| compound | method | remark | specific grain boundary energy [J m⁻²] | excess volume per area, ΔV/A [Å] |
|---|---|---|---|---|
| [1-210] symmetric tilt grain boundary with boundary plane (10-16) in hcp Zr | r2SCAN meta-GGA | this method missed its lab check | 0.725 | 0.10 |
| the (11-26)[1-100] symmetric tilt grain boundary in hcp Hf | r2SCAN meta-GGA | this method missed its lab check; a lower structure may exist | 0.883 | 0.19 |